Computed values

r2SCAN gives B on Ga's site next to Sc on Ga's site in wurtzite GaN (P63mc) (charge 0, Cs symmetry, local vibrational mode: the 2nd highest of 6) (remark: may lie within the host's longitudinal optical band) a proportion of the vibrational mode's kinetic energy localised on the boron of the defect of 0.42, a fractional contribution to the kinetic energy of the mode from one nitrogen atom located 1.61 Å from the defect boron of 0.16, a fractional contribution to the kinetic energy of the mode from one nitrogen atom located 1.75 Å from the defect boron of 0.08, a fractional contribution to the kinetic energy of the mode from one nitrogen atom located 1.64 Å from the defect boron of 0.04, a fractional contribution to the kinetic energy of the mode from one nitrogen atom located 1.65 Å from the defect boron of 0.04 and a polar angle θ of the displacement relative to c (defect B) of 88 deg.
RPBE gives diffusion of the pair of substitutional Cl and a vacancy on Si sites in bulk fluorite NiSi2 (remark: not checked against measurements) an activation barrier for migration of 1.55 eV.
r2SCAN+rVV10 gives Ca-Sn co-doped wurtzite AlN with 25% Ca and 25% Sn on the cation sites (zero stress, one Al24Ca12Sn12N48 special quasirandom structure (SQS)) (remark: this method missed its lab check) a high-frequency dielectric constant perpendicular to the c axis of 5.33 and an ion-clamped dielectric constant parallel to c of 5.54.
LAK on r2SCAN geometries gives the metal atom (of those within 4 Å) whose 1s level changes most at interstitial H (charge +1) in amorphous In-Ga-Zn oxide (In:Ga:Zn = 1:1:2) (remark: such values missed their lab check; a learned potential made the glass; some sites include a lasting rearrangement of the glass) a largest magnitude of the ⁷¹Ga quadrupole coupling constant C_Q over 11 sites where the metal is Ga of 27.8 MHz and a 1σ variability of the ⁷¹Ga QCC magnitude (C_Q) among 11 Ga sites of 6.0 MHz.
RPBE//r2SCAN+rVV10 predicts that the reaction 1/2 S2(g) → S(surface) on S-adsorbed Au(100) (θ = 17.8 S/nm², initially adsorbate-free surface) (1.34 nm^2 surface supercell) (remark: r2SCAN+rVV10 missed its lab check; a rebuilt layer, which a real surface needn't reach) has an average reaction energy from zero to this coverage of -0.59 eV and an average reaction energy from 11.9 per nm² to this coverage of -0.48 eV.
HSE06 gives N_i in molybdenite (MoS2) (P63/mmc) (remark: a lower state may be missing; this method missed its lab check on levels) a photoluminescence linewidth at room temperature for recombination of a valence-band hole with the defect in charge state -1 of 0.17 eV.
DD-r2SCAN predicts that Ti on B's site in cubic BAs (F-43m) (in its lowest form at each charge) (remark: not checked against measurements) has a charge-state transition level (+/0) referenced to the VBM of 0.55 eV, a pressure coefficient of the energy separation from the VBM up to the (+1/0) level of 39 meV/GPa and a d[EC − ε(+1/0)]/dP of -46 meV/GPa.
r2SCAN+rVV10 gives Fe_2 cluster on TiN(111) with O at 100% of the next-layer N sites (most stable 3D or vertical isomer) (remark: an idealized termination) a smallest Fe-Fe separation within the cluster of 2.25 Å, a d_min to surface O of 1.99 Å, a qB(cluster) of 1.16 e, a net spin magnetisation of the cluster by Hirshfeld partitioning of 7.3 μ_B and an E_adh (vs. isolated cluster at its as-adsorbed geometry, positive if bound) of 3.01 eV.
RPBE//rev-vdW-DF2 predicts that SiHI2/PF3-covered δ-Ni2Si(100) (b < a < c, Ni-terminated, 2.9 PF3/nm²) (cell cross-section 1.05 nm^2) (remark: the same calculation in rev-vdW-DF2 missed its lab check on clean surfaces; the layer rearranges into a higher form than its reference, and a lower one may exist) has a ΔEf (vs. HI(g), SiH4(g), H2(g)) of -1.82 eV.
r2SCAN on PBEsol geometries gives randomly distributed substitutional Ga on Si sites in NiSi (Pnma) (defect-to-lattice-site ratio 12.0:100, corresponding to 24% of the silicon positions) (remark: a cell changed shape, which a film might not allow) a density of states at the Fermi level of 0.23 states/(eV atom).
r2SCAN predicts that Mg_Si in Ni3Si (Pm-3m) has a Mg Bader charge of 1.59 e, a μ(Mg) of 0.02 μ_B, a defect relaxation volume of 4.5 Å3 and a nearest Mg–Ni separation of 2.51 Å.
ωB97M-V//ωB97X-D3(BJ) gives the gas-phase dissociative ionization e⁻ + Y(NMe2)2(OH) → Y(NMe2)(OH)⁺ + NMe2 + 2 e⁻ (remark: not checked against measurements) a 0 K thermochemical threshold energy of 8.82 eV.